| compound | method | remark | log10 of the forward rate constant in s⁻¹ at 200 °C, per site at unit coverages | log10 of the forward rate constant in s⁻¹ at 300 °C, per site at unit coverages | log10 of the forward rate constant in s⁻¹ at 400 °C, per site at unit coverages | log₁₀(k_−1/s⁻¹), reverse step, per site with θ = 1 for each reacting adsorbate, T = 300 °C |
|---|---|---|---|---|---|---|
| reaction CHC(O)CHCC(C)CC* + O* → CCC(C)CCHC(C)O* + OH* on the Ru(10-11) surface | harmonic transition-state theory on RPBE//rev-vdW-DF2 | - | -3.6 | -0.7 | 1.4 | -1.0 |
| the reaction Al(CH3)* + H* → Al* + CH4* on Rh(211) | harmonic transition-state theory on r²SCAN+rVV10//rev-vdW-DF2 | the same calculation in rev-vdW-DF2 missed its lab check on barriers; the slab's lower magnetic state isn't used | -0.6 | 1.7 | 3.3 | 4.2 |